Computed values

Crystal; Symmetry; Case; Functional; Remark; Result
Al4 Ca1 Mg1; F-43m, #216; neutral aluminum-on-magnesium antisite defect, 48 atoms per supercell; HSE06 hybrid DFT; doubtful; density of states within about 0.4 eV of the Fermi level 0.471 states/eV per atom
Al1 Ga3 La2 Pt4; P-4m2, #115; -; SOGGA; -; density of states within about 0.4 eV of the Fermi level 0.675 states/eV per atom
Ge6 Mo2 W1; Fmmm, #69; (001) face, film 14.0 angstroms in thickness; r²SCAN+rVV10; -; work function 4.30 eV
Cu4 Ga4 Sr1; I4/m, #87; (100) face, film 8.3 angstroms in thickness; BLYP; -; work function 3.60 eV
Mo2 Os1 Te4; P-1, #2; -; PET-OMAD-S (machine-learned potential); -; formation energy -0.16 eV per atom
NbW3S3Se5; Cm; neutral Se vacancy (site 5 of 5), 24-atom cell; rVV10; -; density of states within about 0.4 eV of the Fermi level 0.217 states/eV per atom
Au1 K1 Te2; P4/mbm, #127; (100) face, film 12.1 angstroms in thickness; DFT-LDA; doubtful: it includes the strain energy of another functional's geometry; surface energy 0.22 J/m²
Ga2 Pt7 Sn1; I4/mmm, #139; (100) face, film 6.1 angstroms in thickness; DFT (PBEsol); -; work function 5.06 eV